{"formula": "CH₃NH₂* dissociation to CH₂NH₂* + H* on the IrAl(110) surface exposing both Al and Ir", "xc": "r2SCAN+rVV10//rev-vdW-DF2", "remark": "the same calculation in rev-vdW-DF2 missed its lab check", "activation barrier relative to the adsorbed reactant [eV]": 0.87, "transition-state energy relative to the gas-phase reactant [eV]": -0.45}